CsCdP (P4/nmm) by r2SCAN+rVV10 => magnetization M 0.0 μB/atom
CaNi5Si3 (Cmcm) by DFT-r2SCAN => magnetization M 0.0 μB/atom